{"compound": "BaLaPt4", "space_group": "F-43m", "system": "face: (1 0 0)", "method": "DFT (r2SCAN)", "proportion of the equilibrium crystal habit covered by {100} faces [%]": 42}